Task: estimate the PET-OMAD-S (machine-learned potential) result for LiAg7 (space group Fm-3m) (on the lattice of LiPd7).
Answer: B_0 199 GPa

Q: What does DFT-LDA give for trigonal InN2Sc (space group P3m1)?
A: The B_0 is 148 GPa.

Task: estimate the GGA-PBEsol result for rhombohedral SSeZn2 (space group R-3m).
Answer: B_0 91 GPa

Task: estimate the GGA-PBE result for cubic KLaO6Ti2 (space group Fm-3m) (remark: doubtful).
Answer: B_0 176 GPa

Task: estimate the PET-OMat-S (machine-learned potential) result for orthorhombic B2In2P3Sb (space group Fmm2).
Answer: B_0 72 GPa

Q: What does vdW-DF give for body-centered cubic K?
A: The B_0 is 7 GPa.
As measured, it has a bulk modulus of 3.2 GPa (300 K).

Task: estimate the rVV10 result for monoclinic Br2Cr (space group C2/m) (under 3 GPa) (remark: not the ground state).
Answer: B_0 40 GPa

Task: estimate the GFN1-xTB (tight binding) result for B1 InP.
Answer: B_0 100 GPa
When it is measured, the bulk modulus is 130 GPa (NaCl, high-pressure phase, extrapolated to zero pressure, ADXD).

Task: estimate the PET-OMat-S (machine-learned potential) result for trigonal CoNiSi6Ti (space group P3m1).
Answer: B_0 135 GPa

Q: What does PET-OMAD-S (machine-learned potential) give for trigonal As2Ga2InSb (space group P3m1)?
A: The B_0 is 54 GPa.

Task: estimate the PET-OMAD-S (machine-learned potential) result for monoclinic Cd6SSe2Te3 (space group Cm).
Answer: B_0 46 GPa

Q: What does GGA-PBE give for trigonal C3Si2Sn (space group P3m1)?
A: The B_0 is 174 GPa.